{"formula": "Ga2S2Te", "sg": "Cc, #9", "case": "-3% uniaxial strain along [100]", "xc": "PET-MAD-S 1.6 (machine-learned potential)", "strain energy per atom [meV/atom]": 4.257, "uniaxial stress σ (positive in tension) [GPa]": -1.875}
{"formula": "2H graphite (C)", "case": "+2.4% shear strain between [11-20] and [0001]", "xc": "BEEF-vdW", "remark": "doubtful: it relaxed to a cell whose proportions differ from the given one's by over 8%", "strain energy per atom [meV/atom]": 0.032, "shearing stress [GPa]": 0.040}
{"formula": "ScInAl2N4", "sg": "P2/m, #10", "case": "+2% biaxial strain in the (001) plane", "xc": "optB86b-vdW", "strain energy per atom [meV/atom]": 12.13, "⟨σ_∥⟩ (tension positive) [GPa]": 9.585}
{"formula": "KRb3Pt2H4", "sg": "P-4m2", "case": "-1.6% uniaxial strain along [100]", "xc": "PBEsol", "strain energy per atom [meV/atom]": 0.589, "uniaxial stress σ (positive in tension) [GPa]": -0.467}
{"formula": "LaPtSi", "sg": "I41md, #109", "case": "-1.5% biaxial strain in the (001) plane", "xc": "r2SCAN", "remark": "doubtful", "strain energy per atom [meV/atom]": 5.026}
{"formula": "Zn2Hg4Se5Te", "sg": "P3m1", "case": "+3% biaxial strain in the (10-10) plane, other dimensions held", "xc": "r2SCAN", "strain energy per atom [meV/atom]": 17.21, "⟨σ_∥⟩ (tension positive) [GPa]": 3.066}
{"formula": "rhombohedral LaAlO3", "sg": "R-3c", "case": "-3% biaxial strain in the (0001) plane", "xc": "r2SCAN+D3(BJ)-ATM", "strain energy per atom [meV/atom]": 30.19, "⟨σ_∥⟩ (tension positive) [GPa]": -15.71}
{"formula": "RbKLi2Se2", "sg": "P4mm", "case": "-3% biaxial strain in the (110) plane", "xc": "MS1", "strain energy per atom [meV/atom]": 9.390, "⟨σ_∥⟩ (tension positive) [GPa]": -1.952}
{"formula": "TiIrRhIn", "sg": "I-4m2, #119", "case": "+0.5% biaxial strain in the (001) plane", "xc": "PET-OMAD-S (machine-learned potential)", "strain energy per atom [meV/atom]": 0.512, "⟨σ_∥⟩ (tension positive) [GPa]": 1.056}
{"formula": "Mg3ZnSe4", "sg": "Amm2, #38", "case": "+2% biaxial strain in the (010) plane, other dimensions held", "xc": "CHGNet 0.3.0 (machine-learned potential)", "strain energy per atom [meV/atom]": 6.514, "⟨σ_∥⟩ (tension positive) [GPa]": 1.818}
{"formula": "zinc blende InSb", "sg": "F-43m, #216", "case": "+1.2% uniaxial strain along [001]", "xc": "BEEF-vdW", "strain energy per atom [meV/atom]": 0.538, "uniaxial stress σ (positive in tension) [GPa]": 0.386}
{"formula": "Cs3Bi2Br9", "sg": "P-3m1", "case": "+3% biaxial strain in the (0001) plane, other dimensions held", "xc": "r2SCAN", "strain energy per atom [meV/atom]": 5.197, "⟨σ_∥⟩ (tension positive) [GPa]": 0.629}
{"formula": "CdCN2", "sg": "R-3m", "case": "+0.8% biaxial strain in the (11-20) plane", "xc": "SevenNet-l3i5+D3(BJ) (machine-learned potential)", "strain energy per atom [meV/atom]": 0.837, "⟨σ_∥⟩ (tension positive) [GPa]": 1.252}
{"formula": "LiNbO3-type ZnTiO3", "case": "+3% biaxial strain in the (0001) plane, other dimensions held", "xc": "PBEsol", "strain energy per atom [meV/atom]": 26.20, "⟨σ_∥⟩ (tension positive) [GPa]": 12.76}
{"formula": "GaSb3Se4Te2", "sg": "R3m, #160", "case": "+1.6% biaxial strain in the (0001) plane, other dimensions held", "xc": "BEEF-vdW", "strain energy per atom [meV/atom]": 3.666, "⟨σ_∥⟩ (tension positive) [GPa]": 1.209}
{"formula": "ilmenite-type MgGeO3", "sg": "R-3", "case": "-0.5% uniaxial strain along [0001]", "xc": "rigid-ion Morse (force field)", "strain energy per atom [meV/atom]": 0.212, "uniaxial stress σ (positive in tension) [GPa]": -1.375}
{"formula": "InAlP2", "sg": "P3m1", "case": "+1.5% biaxial strain in the (0001) plane", "xc": "GFN1-xTB (tight binding)", "strain energy per atom [meV/atom]": 4.363, "⟨σ_∥⟩ (tension positive) [GPa]": 1.962}
{"formula": "Cd5SSeTe3", "sg": "R3m, #160", "case": "+1.6% uniaxial strain along [0001], other dimensions held", "xc": "PBEsol", "strain energy per atom [meV/atom]": 1.837, "uniaxial stress σ (positive in tension) [GPa]": 1.179}
{"formula": "CaMg2CdO4", "sg": "Cmmm, #65", "case": "+3% biaxial strain in the (001) plane, other dimensions held", "xc": "PET-OMat-S (machine-learned potential)", "strain energy per atom [meV/atom]": 18.91, "⟨σ_∥⟩ (tension positive) [GPa]": 7.880}
{"formula": "In3Ga2AsSb4", "sg": "R3m", "case": "-2.25% uniaxial strain along [0001], other dimensions held", "xc": "SOGGA", "strain energy per atom [meV/atom]": 4.721, "uniaxial stress σ (positive in tension) [GPa]": -2.162}
{"formula": "wolframite-type ScTaO4", "sg": "P2/c, #13", "case": "-3% uniaxial strain along [010], other dimensions held", "xc": "r2SCAN", "strain energy per atom [meV/atom]": 8.926, "uniaxial stress σ (positive in tension) [GPa]": -8.247}
{"formula": "Rb2LiIrBr6", "sg": "P-3m1", "case": "+2.4% biaxial strain in the (11-20) plane, other dimensions held", "xc": "r2SCAN+SOC", "strain energy per atom [meV/atom]": 2.952, "⟨σ_∥⟩ (tension positive) [GPa]": 0.596}
{"formula": "PbSe2", "sg": "I4/mcm", "case": "-1.5% uniaxial strain along [100]", "xc": "PBEsol", "strain energy per atom [meV/atom]": 0.655, "uniaxial stress σ (positive in tension) [GPa]": -0.525}
{"formula": "In2Ga2AlAs5", "sg": "I-4m2, #119", "case": "+1.6% biaxial strain in the (001) plane, other dimensions held", "xc": "r2SCAN", "strain energy per atom [meV/atom]": 5.733, "⟨σ_∥⟩ (tension positive) [GPa]": 2.220}
{"formula": "L12 Pt3Cd", "case": "+1.6% biaxial strain in the (001) plane, other dimensions held", "xc": "PET-MAD-S 1.6 (machine-learned potential)", "strain energy per atom [meV/atom]": 9.046, "⟨σ_∥⟩ (tension positive) [GPa]": 5.372}
{"formula": "L-Mg2NF", "case": "-2% biaxial strain in the (110) plane", "xc": "PET-OMat-S (machine-learned potential)", "strain energy per atom [meV/atom]": 6.669, "⟨σ_∥⟩ (tension positive) [GPa]": -4.868}
{"formula": "InGa2Te2Se", "sg": "Cm", "case": "-3% biaxial strain in the (001) plane", "xc": "rVV10", "strain energy per atom [meV/atom]": 10.19, "⟨σ_∥⟩ (tension positive) [GPa]": -1.429}
{"formula": "MgCd3Zn2Se6", "sg": "P3m1, #156", "case": "+0.8% biaxial strain in the (11-20) plane", "xc": "PET-OMat-S (machine-learned potential)", "strain energy per atom [meV/atom]": 0.822, "⟨σ_∥⟩ (tension positive) [GPa]": 0.607}
{"formula": "CsLaTe2", "sg": "R3m, #160", "case": "+2.4% uniaxial strain along [11-20], other dimensions held", "xc": "PBEsol", "strain energy per atom [meV/atom]": 2.628, "uniaxial stress σ (positive in tension) [GPa]": 0.968}
{"formula": "NaInSe2", "sg": "P-3m1", "case": "-3% biaxial strain in the (0001) plane", "xc": "PET-OMat-S (machine-learned potential)", "strain energy per atom [meV/atom]": 14.50, "⟨σ_∥⟩ (tension positive) [GPa]": -3.383}
{"formula": "GeSb2Se4", "sg": "R-3m", "case": "-1.5% uniaxial strain along [0001]", "xc": "r2SCAN+rVV10", "strain energy per atom [meV/atom]": 0.715, "uniaxial stress σ (positive in tension) [GPa]": -0.605}
{"formula": "SrMg4Sc", "sg": "F-43m", "case": "+2.4% uniaxial strain along [110]", "xc": "PET-OMat-S (machine-learned potential)", "strain energy per atom [meV/atom]": 1.863, "uniaxial stress σ (positive in tension) [GPa]": 0.951}